Calculated properties

HISS+SOC gives the (100) surface of Y2Sc5N7 (C2/m) (10.2 Å film) an electron affinity of 1.58 eV. PBEsol+D3(BJ) gives the (100) NaRbSe surface (P4/nmm) (thickness t = 4.8 Å) an electron affinity of 1.25 eV.